Rb7K3Cl10 (Cm) | r2SCAN+rVV10 | calculated Eg 5.02 eV
Th(TeO3)2 (P21/c) | HSE06 | calculated Eg 5.03 eV
Hg3(BO3)2 (R-3c) | r2SCANh | calculated Eg 3.91 eV
Tb2Ir2Zn (Immm) | r2SCAN (remark: 4f levels left out) | calculated Eg 0.00 eV